Within r²SCAN+U, CsCuO (space group Pnma) is found to have a volumetric mass density of 4.65 g/cm3 and an energy above the lowest-energy combination of other phases of -60 meV atom⁻¹.

Within r2SCAN, orthorhombic B5 Sc2 V1 (space group Cmcm) is found to have a volumetric mass density of 4.15 g/cm3, an E_coh per atom of 6.29 eV atom⁻¹ and a N(EF) of 0.337 per eV per atom.

cubic Cd1 Nb12 Sb3 (space group Fm3̄) was studied in r2SCAN, where its volumetric mass density equals 8.95 g/cm3, its energy above the lowest-energy combination of other phases equals 61 meV atom⁻¹, its E_coh per atom equals 5.58 eV atom⁻¹ and its N(EF) equals 1.29 per eV per atom.

cubic Al2 B1 C1 Y6 (space group Fm3̄m) was studied in r2SCAN, where its volumetric mass density equals 4.17 g/cm3, its energy above the lowest-energy combination of other phases equals 97 meV atom⁻¹, its E_coh per atom equals 4.94 eV atom⁻¹ and its N(EF) equals 0.73 per eV per atom.

Heusler Ru₂MnGe was studied in r2SCAN, where its volumetric mass density equals 10.29 g/cm3, its energy above the lowest-energy combination of other phases equals -156 meV atom⁻¹, its E_coh per atom equals 5.28 eV atom⁻¹ and its N(EF) equals 0.52 per eV per atom.

Within r2SCAN, monoclinic Co3 Li1 Ni4 Si14 (space group C2/m) is found to have a volumetric mass density of 4.97 g/cm3, an energy above the lowest-energy combination of other phases of 34 meV atom⁻¹, an E_coh per atom of 4.92 eV atom⁻¹ and a N(EF) of 0.12 per eV per atom.

KYO2 (space group R-3m) was studied in PBEsol, where its volumetric mass density equals 4.23 g/cm3 and its energy above the lowest-energy combination of other phases equals -130 meV atom⁻¹.

orthorhombic Al2 Ni1 Sr1 (space group Cmcm) was studied in r2SCAN, where its volumetric mass density equals 3.99 g/cm3, its energy above the lowest-energy combination of other phases equals 22 meV atom⁻¹, its E_coh per atom equals 3.85 eV atom⁻¹ and its N(EF) equals 0.49 per eV per atom.

Within r²SCAN+rVV10, orthorhombic ordered Mg₀.₅Cd₀.₅Sb₂ (space group C222₁) is found to have a volumetric mass density of 5.73 g/cm3, an energy above the lowest-energy combination of other phases of 91 meV atom⁻¹ and an E_coh per atom of 2.46 eV atom⁻¹.

orthorhombic Be1 N2 Sn1 (space group Pna2₁) was studied in r2SCAN, where its volumetric mass density equals 5.91 g/cm3, its energy above the lowest-energy combination of other phases equals 57 meV atom⁻¹ and its E_coh per atom equals 4.62 eV atom⁻¹.

hexagonal Hf1 S2 Sn1 (space group P6₃/mmc) was studied in r²SCAN+rVV10, where its volumetric mass density equals 6.57 g/cm3, its energy above the lowest-energy combination of other phases equals 157 meV atom⁻¹, its E_coh per atom equals 5.27 eV atom⁻¹ and its N(EF) equals 0.32 per eV per atom.

TiOs2Zn (space group Fm-3m) was studied in r2SCAN, where its volumetric mass density equals 14.54 g/cm3, its E_coh per atom equals 5.71 eV atom⁻¹ and its N(EF) equals 1.15 per eV per atom.

Within optB88-vdW, orthorhombic Bi1 Li1 Sr1 (space group Pnma) is found to have a volumetric mass density of 5.85 g/cm3 and an energy above the lowest-energy combination of other phases of -79 meV atom⁻¹.

orthorhombic B1 Li1 Si3 (space group Pnma) was studied in r2SCAN, where its volumetric mass density equals 2.38 g/cm3, its energy above the lowest-energy combination of other phases equals 135 meV atom⁻¹, its E_coh per atom equals 4.35 eV atom⁻¹ and its N(EF) equals 0.01 per eV per atom.

Within r²SCAN+D4, Bi2Ir2Te3 (space group R-3m) is found to have a volumetric mass density of 10.66 g/cm3, an energy above the lowest-energy combination of other phases of 320 meV atom⁻¹ and a N(EF) of 0.839 per eV per atom.

PtCu6 (space group R-3m) was studied in r2SCAN, where its volumetric mass density equals 11.29 g/cm3, its energy above the lowest-energy combination of other phases equals 52 meV atom⁻¹, its E_coh per atom equals 4.20 eV atom⁻¹ and its N(EF) equals 0.29 per eV per atom.

Within r²SCAN+rVV10, triclinic K1 Mn1 Te3 (space group P1̄) is found to have a volumetric mass density of 5.07 g/cm3, an energy above the lowest-energy combination of other phases of 147 meV atom⁻¹, an E_coh per atom of 2.91 eV atom⁻¹ and a N(EF) of 0.34 per eV per atom.

Within r2SCAN, rhombohedral Hg1 La2 O6 Th1 (space group R3̄m) is found to have a volumetric mass density of 7.64 g/cm3, an energy above the lowest-energy combination of other phases of 1 meV atom⁻¹ and an E_coh per atom of 6.36 eV atom⁻¹.

cubic Lu1 N1 Pt1 (space group F4̄3m) was studied in r²SCAN+rVV10, where its volumetric mass density equals 14.35 g/cm3, its energy above the lowest-energy combination of other phases equals 913 meV atom⁻¹, its E_coh per atom equals 5.72 eV atom⁻¹ and its N(EF) equals 0.23 per eV per atom.

Within PBEsol, hexagonal N5 O1 V6 (space group P6̄2m) is found to have a volumetric mass density of 6.48 g/cm3, an energy above the lowest-energy combination of other phases of 12 meV atom⁻¹ and a N(EF) of 0.22 per eV per atom.

Within r²SCAN+rVV10, rhombohedral nitrogen trifluoride (space group R3c) is found to have a volumetric mass density of 2.14 g/cm3, an energy above the lowest-energy combination of other phases of 7 meV atom⁻¹ and an E_coh per atom of 2.43 eV atom⁻¹.

Zr2S (space group P63/mmc) was studied in r2SCAN, where its volumetric mass density equals 5.81 g/cm3, its energy above the lowest-energy combination of other phases equals 21 meV atom⁻¹, its E_coh per atom equals 6.01 eV atom⁻¹ and its N(EF) equals 0.36 per eV per atom.

Within r²SCAN+rVV10, trigonal Cl6 Te2 Zr3 (space group P3̄m1) (spin polarization neglected) is found to have a volumetric mass density of 4.02 g/cm3, an E_coh per atom of 4.61 eV atom⁻¹ and a N(EF) of 0.426 per eV per atom.

triclinic Ag4 Ca3 I10 (space group P1̄) was studied in r2SCAN, where its volumetric mass density equals 4.49 g/cm3, its energy above the lowest-energy combination of other phases equals 20 meV atom⁻¹ and its E_coh per atom equals 2.90 eV atom⁻¹.

SrNiO3 (space group C2/m) was studied in r²SCAN+U+rVV10, where its volumetric mass density equals 5.68 g/cm3 and its energy above the lowest-energy combination of other phases equals 44 meV atom⁻¹.

Within r2SCAN, Mo3O6F2 (space group P2/m) is found to have a volumetric mass density of 4.66 g/cm3, an energy above the lowest-energy combination of other phases of 101 meV atom⁻¹, an E_coh per atom of 5.42 eV atom⁻¹ and a N(EF) of 0.18 per eV per atom.

trigonal Mo1 P2 S2 (space group P3m1) was studied in rev-vdW-DF2, where its volumetric mass density equals 3.86 g/cm3 and its energy above the lowest-energy combination of other phases equals 25 meV atom⁻¹.

orthorhombic Pb1 Ra1 Si1 (space group Pmn2₁) was studied in r2SCAN, where its volumetric mass density equals 6.91 g/cm3, its energy above the lowest-energy combination of other phases equals 40 meV atom⁻¹ and its E_coh per atom equals 3.42 eV atom⁻¹.

MgZn2-type ZrTc₂ was studied in r2SCAN, where its volumetric mass density equals 9.34 g/cm3, its E_coh per atom equals 6.42 eV atom⁻¹ and its N(EF) equals 0.904 per eV per atom.

Within r2SCAN, ZrSn3O8 (space group Pmmm) is found to have a volumetric mass density of 6.47 g/cm3, an energy above the lowest-energy combination of other phases of 22 meV atom⁻¹ and an E_coh per atom of 5.50 eV atom⁻¹.

Within r2SCAN, rhombohedral Ir1 O6 Y3 (space group R3̄) is found to have a volumetric mass density of 6.83 g/cm3, an energy above the lowest-energy combination of other phases of 78 meV atom⁻¹ and an E_coh per atom of 6.70 eV atom⁻¹.

rhombohedral Al4 As2 Ca1 Co1 (space group R3̄m) was studied in r2SCAN, where its volumetric mass density equals 3.94 g/cm3, its energy above the lowest-energy combination of other phases equals 27 meV atom⁻¹, its E_coh per atom equals 4.05 eV atom⁻¹ and its N(EF) equals 0.13 per eV per atom.